Calculated properties

Task: estimate the r²SCAN with HSE06 band edges result for a Sb-on-Si substitution in orthorhombic barium silicide (site 4c at 0.41 0.25 0.59, in the growth that favours it most).
Answer: midgap formation energy 0.98 eV